Calculated properties

## pair of neutral Ar and Lu atoms in vacuum, lowest-energy electronic solution found
scalar-relativistic r²SCAN results
energy of the HOMO with the atoms 0.7 Å apart: -3.40 eV
energy of the HOMO with the atoms 0.8 Å apart: -3.69 eV
energy of the HOMO with the atoms 0.9 Å apart: -3.15 eV
energy of the HOMO with the atoms 1 Å apart: -3.43 eV
energy of the HOMO with the atoms 1.1 Å apart: -3.82 eV
energy of the HOMO with the atoms 1.2 Å apart: -3.56 eV

## quartz (SiO$_2$) [P3$_2$21], substitutional Cd on the Si site (CdSi), spin magnetic moments of 4 and 3 μB in charge states +2 and +1, respectively, metastable in charge state +1
HISS results
remark: the same atoms are lower as another defect; the spin is unsure; this method missed its lab check
(2+/1+) level relative to the valence band maximum: 0.75 eV
(2+/1+) level's depth below the conduction band minimum: 8.23 eV

## CHCHC(O)CHCHCCH adsorbed on the Mo (110) facet
optB88-vdW//rev-vdW-DF2 results
remark: the same calculation in rev-vdW-DF2 missed its lab check
reaction energy to form it from the gases CH$_4$, H$_2$O and H$_2$: 4.55 eV

## amorphous In-Ga-Zn oxide (In:Ga:Zn = 2:1:2), O atom (neighbours Ga at 2.01 Å (which has 6 O), In at 2.17 Å (6 O), Zn at 2.22 Å (5 O), In at 2.26 Å (5 O)), defect-free, quenched sample 4, 1 eV broadening, energy scale calibrated to ZnO's measured peak
LAK with a full core hole on r²SCAN geometries results
remark: not checked against measurements; a learned potential made the glass
peak absorption cross section at the oxygen K edge (1st peak out of 2): 0.99 Mb
cross section at the 2nd of 2 maxima in the O K-edge NEXAFS: 0.80 Mb

## diamond cubic Si [Fd-3m], Be on Si's site, charge -1, spin 1/2, about C3v symmetry, nucleus: Si with 4 Si at 2.36 to 2.37 Å, 3.93 Å from the atom with the most spin, mean of 3 alike
r²SCAN on HSE06 geometries results
remark: probably depends on the cell's size; the isotropic part lacks core polarization
²⁹Si isotropic hyperfine coupling constant: -9.84 MHz
²⁹Si anisotropic HFCC A$_{aniso}$ (A∥ = A$_{iso}$ + 2A_aniso): -3.81 MHz

## amorphous InGaZnO4 of low density (5.53 g/cm³), In atom (bonded to 5 O and 1 H; to 5 O without the defect; 1.92 Å from the defect) at an O vacancy holding one H (charge +1; as H on metal; the missing O was bonded to 2 In and 1 Ga; nearest metals Ga at 2.0 Å, In at 2.1 Å, In at 2.7 Å, Ga at 3.0 Å and Zn at 3.3 Å)
r²SCAN results
remark: such values missed their lab check, which had only other elements; a learned potential made the glass
¹¹⁵In quadrupole coupling C_Q (eQV_zz/h): 195 MHz
η$_Q$: 0.86

## a vacancy of Sn in free-standing monolayer SnO
HSE results
remark: such sites, shapes and spins missed their lab check
spin magnetic moment per supercell, charge state +2: 0.0 μB
spin magnetic moment per supercell, charge state +1: 1 μB
spin magnetic moment per supercell, charge state 0: 0.0 μB
spin magnetic moment per supercell, charge state -1: 1 μB
spin magnetic moment per supercell, charge state -2: 0.0 μB

## amorphous multicomponent oxide with In, Ga and Zn cations in a mole ratio of 1:3:2, Zn atom (bonded to 4 O; 2.39 Å from the defect) at interstitial H (charge +1; as a hydroxyl; nearest metals Ga at 2.3 Å, Zn at 2.4 Å, Zn at 2.7 Å, Zn at 2.7 Å and Ga at 3.2 Å)
LAK on r²SCAN geometries results
remark: such values missed their lab check; a learned potential made the glass
QCC C_Q for Zn-67: 21.6 MHz

## the aqueous cleavage of the Si-O bond of Si(OSiH3)(OH)2-OSiH3 (a cluster model of SiO2) by HF, 6 further explicit waters, etchant at 1 mol/L, associative path
ωB97M-V/C-PCM//B3LYP-D4 results
remark: this method missed its lab check
free energy of activation ΔG$_{act}$ (25 °C, max. rise from reactants or any prior minimum): 68.1 kJ/mol
per-bond log10 TST rate (rate in s⁻¹) for 1 M etchant at T = 25 °C: 0.9

## lone Ag adatom on a single pseudomorphic Ag layer supported on Pt(111)
transition-state theory on PBEsol results
remark: not checked against measurements; the added element's arrangement is assumed; only a scale, as the barrier is under 3 kT
rate constant k$_{hop}$(25 °C) per path, easiest direction: 1.2e+11 s⁻¹
rate constant k$_{hop}$(100 °C) per path, easiest direction: 1.9e+11 s⁻¹
rate constant k$_{hop}$(250 °C) per path, easiest direction: 3.3e+11 s⁻¹
rate constant k$_{hop}$(400 °C) per path, easiest direction: 4.5e+11 s⁻¹

## substitutional Mg_Si in the a-SiO$_2$-based stack between Ru(0001) electrodes, O excess 1.1 nm⁻², 2.8 Å from the electrode's outer plane at interface 1, at a site bonded to 4 O, 10.5×10¹³ per cm²
r²SCAN results
remark: one site in one model; another form of the defect shifts it differently; only its sign was checked against measurements
electron injection barrier shift (positive = EWF increase): 1.32 eV

## surface-chlorinated monoclinic HfO$_2$($\bar{1}$11) (Cl coverage: 9.2 atoms/nm²), reaction Hf* + DME(g) → Hf(DME)* (DME = 1,2-dimethoxyethane) at a top Hf atom (originally bonded to 4 O and 3 Cl), surface unit cell of 1.31 nm²
HSE06-D3(BJ)//r²SCAN+rVV10 results
remark: not checked against measurements; includes the strain of a crowded layer; may include a rearrangement of the surface
energy change on ligand uptake: -1.13 eV

## the reaction CO2* → CO* + O* on Si-terminated IrSi(011) (axes b < a < c)
rev-vdW-DF2 results
remark: not checked against measurements
energy change of the surface reaction, each species adsorbed on its own: 0.41 eV

## adsorbed CH$_2$CCHC(CH$_2$)O on Sc–Si-terminated ScSi(010) (lattice constants ordered c < a < b)
rev-vdW-DF2 results
remark: this method missed its lab check
reaction energy to form it from the gases CH$_4$, H$_2$O and H$_2$: 4.03 eV

## rutile TiO$_2$ supercell (8 formula units) with 1 Ge substituting for Ti, fully strained epitaxial (101) film on SnO$_2$, P1 phase, ideal rutile axes
GGA-PBEsol results
remark: not checked against measurements; undoped rutile TiO2 comes out much too soft; includes local shifts around the defects
mean polar displacement Δ_Ti along a: 0.076 Å
b component of the average Ti polar displacement: 0.078 Å
average polar shift of Ti in the c direction: 0.042 Å

## Cl⁻ production by DEA to gas-phase SnCl$_2$(NH$_2$) with SnCl(NH$_2$) as the neutral fragment
CCSD(T)//ωB97X-D3(BJ) results
remark: not checked against measurements
0 K thermochemical limit for the reaction: -1.67 eV

## gas-phase dissociative electron attachment e⁻ + Si(nPr)(OMe)2 → Si(OMe)2 + nPr⁻
CCSD(T)//ωB97X-D3(BJ) results
remark: not checked against measurements
0 K thermochemical limit for the reaction: 1.56 eV

## a-In$_2$O$_3$, O atom (bonded to 4 In; 3.78 Å from the defect) at interstitial H (charge +1; as a hydroxyl; nearest metals In at 2.6 Å, In at 2.6 Å, In at 2.6 Å, In at 3.1 Å and In at 3.5 Å)
LAK on r²SCAN geometries results
remark: such values missed their lab check; a learned potential made the glass; the sign means little, as η is near 1
¹⁷O C_Q: 2.25 MHz

## Ni segregated at the Σ3 (112)[1$\bar{1}$0] symmetric tilt grain boundary in fcc Cu, most open Cu substitutional site, solute coverage 1/0.63 nm⁻²
r²SCAN results
remark: this method missed its lab check
solute segregation energy, referenced to a substitutional site in bulk Cu (negative values favour segregation): 0.09 eV

## bare Ir(111), C atom (in C2H5Zn; bonded to 3 H and C) of reacted ZnEt2 (split into C2H5Zn (on Ir) and C2H5 (on Ir)), coverage 0.98 per nm²
r²SCAN on r²SCAN+rVV10 geometries results
remark: other products may be lower
Bader charge on C in the ground state: 0.06 e
Bader atomic charge q(C) in the core-hole final state, hole charge counted: -1.08 e
extra electrons in the adsorbate's Bader volumes with the core hole relative to the ground state (overestimate of charge transfer): 0.48

## Ru(0001) bearing 1.0 terrace Cl per nm², etch step *RuO3 + *Cl → RuO3Cl(g) (the Ru is an adatom, and takes Cl from the terrace), surface unit cell of 1.01 nm²
r²SCAN+rVV10 results
remark: a structure isn't fully relaxed
change in zero-point energy from initial state to transition state: -0.05 eV

## Ta3N5 [Cmcm], interstitial W, with the pure elements as reservoirs
r²SCAN with HSE06 band edges results
remark: a lower state may be missing; an unsure finite-size correction; not checked against measurements
formation energy for E$_F$ in the middle of the band gap: -0.20 eV
q minimizing the formation energy E$_f$(q) at E$_F$ = E$_g$/2 above the VBM: 6 e

## bare NiSi(010), in the setting Pnma, whose b is the shortest axis, O atom (bonded to Ru, and to Ni of the surface) of intact adsorbed RuO4, coverage 0.89 per nm²
RPBE ΔSCF on r²SCAN+rVV10 geometries results
remark: not checked against measurements; the thin slab distorts; the surface is metastable, as it has a lower form; partly dissociated, with a bond stretched by over 18%; at best metastable, as a reacted form is lower
O 1s BE shift (after adding the work function of the surface without adsorbates, reference: O attached to Ru in RuO$_4$ vapor): -5.37 eV

## MgCp2 adsorbed on amorphous Al2O3 with 7.2 OH per nm², coverage 0.90 per nm², intact
rev-vdW-DF2//r²SCAN+rVV10 results
remark: not checked against measurements; partly dissociated, with a bond stretched by over 18%; one small patch, and a learned potential made the glass; the surface is metastable, as it has a lower form; a bond of the surface opens
adsorption energy (negative if bound): -1.62 eV

## N-doped amorphous In-Ga-O (one N_O, In:Ga = 1:2)
DD-PBE0 results
remark: a learned potential made the glass; not checked against measurements, and a related check on crystals missed; a single hole may be bound too weakly
SD of the (+1/0) CTL over sites: 0.49 eV
SD of the (0/-1) CTL over sites: 0.61 eV
site-to-site standard deviation of the charge transition level ε(+1/0) relative to the VBM: 0.52 eV
site-to-site standard deviation of the charge transition level ε(0/-1) relative to the VBM: 0.59 eV

## RP-phase Sr$_3$Ti$_2$O$_7$ co-doped with 1 K at the Sr site and 1 Ta at the Ti site per 2 f.u., lowest arrangement found, stress-free, space group Amm2, the ideal Ruddlesden-Popper cell's axes a ≤ b
r²SCAN+rVV10 results
remark: not checked against measurements; the cell is polar, so this may be a frozen ferroelectric's response; includes local shifts around the defects
formal-charge ionic polarization: 3.2 μC/cm2

## perovskite-phase CaTiO$_3$ with 1 aluminum substituted for titanium and 1 hydrogen interstitial for every 8 formula units, most stable configuration found, fully relaxed, P1 symmetry, pseudocubic a ≤ b ≤ c
PBEsol on r²SCAN+rVV10 geometries results
remark: this method missed its lab check
electronic contribution to the permittivity along a: 5.79
clamped-ion permittivity along the b axis: 5.83
ε$_∞$ along c: 5.74

## a-InGaO (In:Ga = 1:1), O atom (bonded to 2 In and 1 Ga; 2.90 Å from the defect) at an O vacancy holding two H (charge +2; as one H on metal and a hydroxyl; the missing O was bonded to 2 In and 1 Ga; nearest metals Ga at 1.9 Å, In at 2.3 Å, In at 2.3 Å, Ga at 3.6 Å and In at 3.7 Å)
LAK on r²SCAN geometries results
remark: such values missed their lab check; a learned potential made the glass
¹⁷O C_Q: 4.61 MHz

## amorphous In-Ga-Zn oxide (In:Ga:Zn = 2:2:1), O atom (bonded to 2 In, 1 Ga and 1 Zn; 3.70 Å from the defect) at interstitial H (charge +1; as a hydroxyl; nearest metals Zn at 2.3 Å, Zn at 2.5 Å, In at 2.7 Å, Ga at 2.9 Å and Ga at 3.0 Å)
r²SCAN results
remark: such values missed their lab check; a learned potential made the glass; includes a lasting rearrangement of the glass
¹⁷O C_Q: -1.53 MHz
η$_Q$: 0.89

## ZrSi2 [Cmcm], off-center O on Si's site, the 4c Si site whose nearest neighbor is Si at 2.39 Å
r²SCAN results
relaxation volume in a 216-site supercell: 0.7 Å^3
distance from the point-defect atom to the closest silicon atom: 1.73 Å
off-centre displacement of the O defect atom from its site: 0.88 Å
Bader charge of the O defect atom: -1.53 e

## hydroxyl-terminated anatase TiO$_2$(001) (4.7 μ1-OH nm⁻²) after HF adsorption at 4.7 nm⁻², surface unit cell of 1.28 nm²
r²SCAN+rVV10 results
remark: a rebuilt layer, which a real surface needn't reach
back bonds broken per computational cell: 1

## clean W(110) surface, inhibitor layer of butylphosphonic acid (bound by BuPO3H2 → PC4H10O3* + ½ H2), 1.48 nm² surface unit cell
RPBE//r²SCAN+rVV10 results
remark: r2SCAN+rVV10 missed its lab check on layers' densities and losses
ΔE$_{rxn}$ per added molecule, 4 → 4.7 nm⁻²: -0.22 eV